Formula & Space group & System & Method & Remark & Result \\
\hline
dissociation of adsorbed CH$_{3}$OH into adsorbed CH$_{3}$O and H on the Al/Ru-terminated RuAl(110) surface & - & - & r2SCAN+rVV10//rev-vdW-DF2 & the same calculation in rev-vdW-DF2 missed its lab check; the slab's lower magnetic state isn't used & activation barrier relative to the adsorbed reactant 0.60 eV; transition-state level on the energy profile, with the gas-phase reactant as zero -0.22 eV \\
α-quartz SiO2 & P3221 & C on Si's site next to a vacancy of O, net spin 1 μB at charge -1 and 0 μB at charge -2 & DD-r2SCAN + one-dimensional multiphonon theory with HSE06 coupling & it has rearranged away from the named sites; the repulsion is overstated; such values missed their lab check badly, and real capture can be far faster & electron capture cross section by direct multiphonon emission at 300 K for the defect in charge state -1 1.1e-19 cm² \\
Si3H8 adsorbed on Si-terminated Mo3Si(110) precovered with 8.9 Cl per nm² & - & 1.35 nm² cell & rev-vdW-DF2 & this method missed its lab check on clean surfaces; it may split as it lands; it binds differently on the clean surface & ΔΔE_ads vs. clean surface (positive = weaker binding) 1.78 eV \\
monoclinic HfO2 & P21/c & Pd on Hf's site, charge -1, spin 1/2, about C1 symmetry, nucleus: O with 3 Hf at 2.14 to 2.29 Å and 1 Pd at 2.19 Å, 2.19 Å from the atom with the most spin & PBEsol on HSE06 geometries & - & isotropic part of the ¹⁷O hyperfine tensor -11.5 MHz; ¹⁷O dipolar hyperfine coupling T (A∥ = a$_{iso}$ + 2T) -2.85 MHz; e²qQ/h for ¹⁷O -3.39 MHz; integrated spin magnetization in the atom's Voronoi volume 0.015 electrons \\
hydroxylated monoclinic ZrO$_{2}$(-111) surface (4.5 bridging OH/nm²) & - & C atom (bonded to 2 H and 2 C) of intact adsorbed Si(nPr)Cl3, θ = 0.75 nm⁻² & HSE06 ΔSCF on r2SCAN+rVV10 geometries & not checked against measurements; partly dissociated, with a bond stretched by over 18%; at best metastable, as a reacted form is lower; a bond of the surface opens & core-level C 1s binding-energy shift (relative to C bonded to 2 H and 2 C in gaseous Si(nPr)Cl3) -1.80 eV \\
a 6-atom Mg cluster on Si(100)-(2×1), with one H on each dimer atom & - & lowest form found, unreacted with the surface & PBEsol & the same calculation in r2SCAN+rVV10 missed its lab check; includes a change of depth between the clusters; a larger cell may hold a lower, longer shape; rests on an intact structure that is metastable against reacting with the surface & reaction energy for dissociation into adsorbed fragments of 4 and 2 atoms -0.11 eV; reaction energy for dissociation into adsorbed fragments of 3 and 3 atoms 0.07 eV \\
reaction Ni(iPr-amd)2* → Ni(iPr-amd)* + iPr-amd* on Al/Ni-terminated NiAl(110) precovered with 1.8 CH3CH(CH2)CH3 per nm² & - & 1.64 nm² cell, iPr-amd: N,N'-diisopropylacetamidinate & harmonic transition-state theory on RPBE//rev-vdW-DF2 & the barrier may be far too high, as the path may not begin at the reactant's lowest pose; the surface itself rearranges; the layer rearranges into a higher form than its reference, and a lower one may exist; may be too fast, as any rise to the separated fragments isn't counted; the reactant is unbound in this method, so this means little & decadic logarithm of the forward rate coefficient in s⁻¹ at 200 °C -1.4; decadic logarithm of the forward rate coefficient in s⁻¹ at 300 °C 1.0; decadic logarithm of the forward rate coefficient in s⁻¹ at 400 °C 2.8 \\
an α-In2Se3-type monolayer of GaInTe3 (Te-Ga-Te-In-Te from the bottom) & - & the polar form is the one with its fourfold metal below, in a form that is polar, but stacked as AbBaC, on the polar form's lattice & PBEsol & not checked against measurements; the gap closes away from the polar form, so it's sensitive to the k-mesh & total energy referenced to the polar state 15.04 meV per 5-atom cell \\
amorphous 1:3:2 indium-gallium-zinc oxide & - & O atom (neighbours Ga at 1.80 Å (which has 4 O), Ga at 1.86 Å (4 O), Zn at 2.05 Å (5 O); 3.01 Å from the defect) at an O vacancy (charge 0; the missing O was bonded to 1 In and 2 Ga; nearest metals Ga at 1.8 Å, In at 1.8 Å, Ga at 2.8 Å, Ga at 3.3 Å and Zn at 3.3 Å) & r2SCAN with half a core hole & such values missed their lab check; a learned potential made the glass & O K-edge onset energy relative to that of the same atom in the defect-free cell -0.56 eV; change in oxygen K-edge X-ray absorption centroid energy from that of the same atom without the defect 0.46 eV \\
added Ga atom in a-SiCN:H (H content 21 at.%) & - & q = 0, ensemble mean over amorphous models, lowest-energy site in each & r2SCAN+rVV10 on r2SCAN geometries & not checked against measurements; the glass is a bond-switching model; the guest binds to a flaw of the glass in some cells; the glass settled further in some cells & solution energy relative to bulk Ga 0.78 eV; solution energy referenced to the isolated Ga atom -2.25 eV \\
Ti3SiC2 & P63/mmc & Au on Ti's site, the lowest of the inequivalent sites & r2SCAN & - & Au Bader charge -0.45 e; Au site moment, m(Au) 0 μ_B; relaxation volume ΔV$_{rel}$ 3.1 Å^3; shortest gold-carbon distance 2.44 Å; shortest gold-silicon distance 2.56 Å; shortest gold-titanium distance 3.09 Å \\
oxygen monovacancy in the near-interface region of nitrogen-incorporated SiO$_{2}$ on the 4H-SiC polar faces & - & 5.6 Å into the amorphous SiO2 from interface 1, the Si face, (0001), of 4H-SiC against nitrided SiO2, total charge 0, reaction: Si-Si + H2O → Si-OH + H-Si & r2SCAN+rVV10 & one path at one site in one model; may include a change elsewhere in the stack; not checked against measurements & activation barrier in the forward direction 1.10 eV; activation energy for the reverse reaction, E$_{a}$,r 3.40 eV; energy of the final state relative to the initial state -2.30 eV \\
Si–N bond cleavage in the silicon oxynitride cluster model Si(OSiH$_{3}$)$_{2}$(NH$_{2}$)-NHSiH$_{3}$ by H$_{3}$PO$_{4}$ together with H$_{3}$O⁺ in aqueous solution & - & associative mechanism, 3 additional explicit waters, preformed etchant complex at 1 mol/L & r2SCAN-D4/SMD//B3LYP-D4 & this method missed its lab check & G(reactant complex) − G(separated reactants) at 25 °C -12.3 kJ mol⁻¹; ΔG‡(TS1) vs. separated reactants (Si–O formation, 25 °C) 1.6 kJ mol⁻¹; free energy of intermediate 1 (adduct) at 25 °C with respect to the separated reactants -16.0 kJ mol⁻¹; TS2 free energy referenced to the free reactants (H-transfer step, T = 25 °C) -14.7 kJ mol⁻¹; Gibbs free energy change from the separated reactants to the second intermediate, an adduct, at 25 °C -38.8 kJ mol⁻¹; Gibbs free energy of TS3 (Si-N bond cleavage) relative to the separated reactants at 25 °C -17.4 kJ mol⁻¹ \\
amorphous In-Zn oxide (In:Zn = 5:1) & - & Zn atom (bonded to 5 O at 2.01 to 2.27 Å), defect-free, quenched sample 3 & r2SCAN & such values missed their lab check; a learned potential made the glass & ⁶⁷Zn NQCC (C_Q) 12.6 MHz; η (EFG) 0.47 \\
the gas-phase abstraction Ti(N(CH3)2)2Cl2 + OH → Ti(CH3NCH2)(N(CH3)2)Cl2 + H2O & - & - & transition-state theory with Eckart tunneling on PW6B95-D3(BJ)//ωB97X-D3(BJ) & not checked against measurements; in ωB97M-V at 300 °C it's limited by collisions, so only an upper bound; overstated, as the saddle lies below the reactants & log₁₀ of the rate coefficient in cm³ molecule⁻¹ s⁻¹ at 100 °C in the high-pressure limit -9.3; log₁₀ of the rate coefficient in cm³ molecule⁻¹ s⁻¹ at 200 °C in the high-pressure limit -9.2; log₁₀ of the rate coefficient in cm³ molecule⁻¹ s⁻¹ at 300 °C in the high-pressure limit -9.2; log₁₀ of the rate coefficient in cm³ molecule⁻¹ s⁻¹ at 400 °C in the high-pressure limit -9.1 \\
α-gallium(III) nitride & - & lithium–fluorine complex (Li$_{Ga}$–F$_{i}$), μ$_{tot}$(q = -2) = 1 μB, μ$_{tot}$(q = -3) = 0 μB & r2SCAN & the pair isn't bound at some charges & mass-weighted lattice relaxation ΔQ between the -2 and -3 charge states 2.67 amu^½ Å; maximum ionic displacement between the -2 and -3 charge states 0.36 Å \\
SiH$_{3}$CH$_{3}$ on Co/Si-terminated CoSi(100) with 6.8 preadsorbed CH$_{3}$ per nm² & - & supercell area of 1.17 nm² & rev-vdW-DF2 & - & r$_{max}$(Si–H), adsorbate-internal bonds 1.81 Å \\
bond-breaking step CH$_{3}$CH(CH$_{3}$)OH* → CH$_{3}$CH(CH$_{3}$)O* + hydrogen adatom on rhodium (111) with a preadsorbed CH$_{2}$CHCH$_{2}$ density of 3.0 nm⁻² & - & supercell area of 1.01 nm² & harmonic transition-state theory on optB88-vdW//rev-vdW-DF2 & the same calculation in rev-vdW-DF2 missed its lab check on clean surfaces' barriers; any barrier to entering the layer is left out; may be too fast, as any rise to the separated fragments isn't counted & log10 of the reactive sticking probability at 300 °C, assuming no blocking by the layer -3.0 \\
titanium monocarbide (TiC) & Fm-3m & yttrium incorporated on the titanium sublattice, element-rich limits at μ$_{i}$ = μ$_{i}$(pure element) or where a vacancy formation energy reaches zero, other compounds neglected & optB86b-vdW on r2SCAN geometries & not checked against measurements & heat of solution of bulk yttrium at the Ti-rich limit 2.20 eV; heat of solution of bulk yttrium at the C-rich limit 1.33 eV \\
gaseous Fe(acac)3 & - & name: tris(acetylacetonato)iron & G0W0@ωB97X-D3(BJ)//ωB97X-D3(BJ) & not checked against measurements & electron binding energy of occupied level 7, numbered downward from the highest with degenerate levels taken together 11.8 eV; electron binding energy of occupied level 8, numbered downward from the highest with degenerate levels taken together 11.9 eV; electron binding energy of occupied level 9, numbered downward from the highest with degenerate levels taken together 12.2 eV; electron binding energy of occupied level 10, numbered downward from the highest with degenerate levels taken together 12.4 eV; electron binding energy of occupied level 11, numbered downward from the highest with degenerate levels taken together 12.5 eV; electron binding energy of occupied level 12, numbered downward from the highest with degenerate levels taken together 12.6 eV \\
substitutional F at the O site in a-InGaZnO with In:Ga:Zn = 3:1:2 & - & on a fourfold-coordinated O site with In neighbors at 2.10, 2.18, 2.21 and 2.27 Å in the defect-free host & r2SCAN & a learned potential made the glass; not checked against measurements; one site in one model & Fermi level, counted upwards from the conduction band minimum, at which the ion takes two electrons and parts into a neutral O vacancy and a distant ion (charge +1) 1.05 eV \\
H_i in a-In-Ge-O (In:Ge = 5:1) & - & 155-atom model no. 4 & HISS + transition-state theory with r2SCAN prefactors & a learned potential made the glass; the activation energy is too high, to judge by measurements on In-Ga-Zn oxides & E$_{a}$ of defect diffusion in charge state +1, 100–400 °C 1.10 eV; log10 of the diffusion pre-exponential factor D$_{0}$ in cm²/s, charge state +1, 100 to 400 °C -1.7 \\
wurtzite aluminium nitride & P6$_{3}$mc & zirconium–zirconium complex (Zr$_{Al}$–Zr$_{Al}$), charge +1, spin 1/2, about Cs symmetry, nucleus: Al with 4 N at 1.88 to 1.89 Å, 3.19 Å from the atom with the most spin, mean of 2 alike & HSE06 & the isotropic part lacks core polarization & smallest-magnitude principal component of A(²⁷Al) 10.5 MHz; principal ²⁷Al hyperfine coupling of second-largest magnitude 10.7 MHz; largest-magnitude principal value of the ²⁷Al hyperfine tensor 12.6 MHz \\
initial complex formed between SiH(CH$_{3}$)(OH)$_{2}$ and H$_{2}$O in the gas phase before protolytic cleavage to SiH(OH)$_{3}$ and CH$_{4}$ & - & spin multiplicity 1 & ωB97X-D3(BJ) & - & Si–C separation for the bond that undergoes scission in the reaction 1.85 Å; Si-C Mayer bond order (bond broken by the reaction) 1.14; H–O separation for the bond that undergoes scission in the reaction 0.97 Å; H-O Mayer bond order (bond broken by the reaction) 0.97; Si-O internuclear distance for the bond formed in going from reactants to products 3.24 Å; Mayer bond index of the Si-O bond that the reaction creates 0.04 \\
bare Ta(110) & - & O atom (in C4O4W; bonded to C) of the adsorbed product of the step W(CO)5* → W(CO)4* + CO* (earlier: W(CO)6 dissociates at its bond to CO), coverage 0.81 per nm² & r2SCAN on r2SCAN+rVV10 geometries & the product may have lower forms & net Bader charge of the oxygen atom in the ground state -1.12 e \\
gas-phase dissociative electron attachment e⁻ + CoF(iPr-amd) → CoF⁻ + iPr-amd & - & iPr-amd: N,N'-diisopropylacetamidinato & ωB97M-V//ωB97X-D3(BJ) & not checked against measurements & 0 K thermochemical threshold energy 2.62 eV \\
MgZn3Se4 & P-43m & Ru on Zn's site, an ordered alloy & HSE06 & less sure for a partly filled d or f shell; the host's gap may be too narrow & (1+/2+) defect level above the top of the valence band 0.41 eV; (1+/2+) defect level below the bottom of the conduction band 2.23 eV; (0/1+) defect level above the top of the valence band 0.83 eV; (0/1+) defect level below the bottom of the conduction band 1.81 eV; (1−/0) defect level above the top of the valence band 2.06 eV; (1−/0) defect level below the bottom of the conduction band 0.58 eV \\
reaction Ru(CH2CHCHCH2)(PhEt)* → Ru(CH2CHCHCH)(PhEt)* + H* on Ru(0001) precovered with 0.6 PhEt per nm² & - & 1.59 nm² cell, PhEt: ethylbenzene & harmonic transition-state theory on optB88-vdW//rev-vdW-DF2 & the same calculation in rev-vdW-DF2 missed its lab check on clean surfaces' barriers; a bond is so stretched that an adsorbate may be little more than its pieces; may be too fast, as any rise to the separated fragments isn't counted & decadic logarithm of the forward rate coefficient in s⁻¹ at 200 °C 9.4; decadic logarithm of the forward rate coefficient in s⁻¹ at 300 °C 9.9; decadic logarithm of the forward rate coefficient in s⁻¹ at 400 °C 10.2 \\
bilayer of H-WSeTe (Se-W-Te from the bottom) on H-WSeTe (Te-W-Se from the bottom) sliding from AbA BcB to AbA CaC stacking & - & stacking sequence read from the bottom up, capital letters denote anions & r2SCAN+rVV10 & not checked against measurements & fixed lattice constant (a = a$_{monolayer}$) 3.419 Å; magnitude of the electrostatic potential step across a lone H-WSeTe layer on this lattice 0.748 V; shift in the vacuum electrostatic potential step, Δ(V$_{above}$ − V$_{below}$) 129.7 mV; switchable 2D polarisation (half the magnitude of the change in vertical dipole per unit area) 0.574 pC/m; interlayer E$_{bind}$ 21.74 meV Å⁻²; E$_{barrier}$ for interlayer sliding 17.41 meV per unit cell \\
perovskite-type BaTiO$_{3}$ in which sodium replaces 1 of the barium atoms and fluorine replaces 1 of the oxygen atoms in 8 formula units & - & most stable configuration found, fully relaxed, P1 symmetry, pseudocubic a ≤ b ≤ c & r2SCAN+rVV10 & this method missed its lab check; functionals give different space groups; the cell is polar, so this may be a frozen ferroelectric's response; its force constants are noisier than usual & a-axis soft-mode frequency 55 cm^-1; soft-mode frequency ω$_{s}$ in the b direction 244 cm^-1; soft-mode wavenumber along c 315 cm^-1; relative weight of the soft mode in the phonon part of the permittivity (E ∥ a) 0.75; soft-mode fraction of the ionic dielectric tensor component ε$_{ion}$,bb 0.34; proportion of the ionic dielectric response along c arising from the soft phonon 0.19 \\
a shorted capacitor of tetragonal (P4mm) PbTiO3 (001) between O-ended IrO2(110) electrodes & - & 11 cation planes thick, ending in TiO2, rutile IrO2 strained to fit the film, abrupt single-domain model, planes counted from the interface that the polarization points away from & r2SCAN+rVV10 & not checked against measurements; an electrode reconstructed & PDOS of cation plane 7 at the Fermi level 1.1e-05 per eV per cation; PDOS of cation plane 8 at the Fermi level 3.2e-05 per eV per cation; PDOS of cation plane 9 at the Fermi level 0.00027 per eV per cation; PDOS of cation plane 10 at the Fermi level 0.014 per eV per cation; PDOS of cation plane 11 at the Fermi level 0.047 per eV per cation \\
amorphous InGaZnO$_{4}$ surface with 6.9 OH groups per nm² & - & band of the skeletal bend at OH bonded to Ga and In (mixed with the skeletal bend at C bonded to three C and N; In-O stretch of OH bonded to Ga and In; one mode per cell) at the reacting site before the step O-H* + O-SiH2(NHtBu)* → (O)2SiH2* + tBuNH2 (earlier: SiH2(NHtBu)2 binds at O-H and loses NHtBu as tBuNH2), 1.2 nm² surface cell & r2SCAN+rVV10 & one small patch, and a learned potential made the glass; less sure, as it couples to atoms that were held & participation of the named motion in the band 23 % \\